Ag2Al2SeS3 [C2, No. 5] (temperature: 300, carriers: holes, doping: 19) was studied in AMSET in r2SCAN with spin-orbit coupling, where its AMSET-calculated hole mobility μh at 300 K equals 7 cm²/Vs, its Seebeck coefficient calculated with AMSET at 300 K and a hole concentration of 10¹⁹ cm⁻³ equals 473 μV K⁻¹ and its p-type PF_max (AMSET, 300 K) equals 19.9 μW/(cm K²).
Within AMSET in r2SCAN with spin-orbit coupling, GaAlSb2 [R3m, No. 160] (temperature: 300, carriers: holes, doping: 19) is found to have an AMSET-calculated hole mobility μh at 300 K of 676 cm²/Vs, a Seebeck coefficient calculated with AMSET at 300 K and a hole concentration of 10¹⁹ cm⁻³ of 243 μV K⁻¹ and a p-type PF_max (AMSET, 300 K) of 33.9 μW/(cm K²).
Al15Si8SbSe8 [C2, No. 5] (temperature: 300, carriers: holes, doping: 19) was studied in AMSET in r2SCAN, where its AMSET-calculated hole mobility μh at 300 K equals 35 cm²/Vs, its Seebeck coefficient calculated with AMSET at 300 K and a hole concentration of 10¹⁹ cm⁻³ equals 333 μV K⁻¹ and its p-type PF_max (AMSET, 300 K) equals 9.5 μW/(cm K²).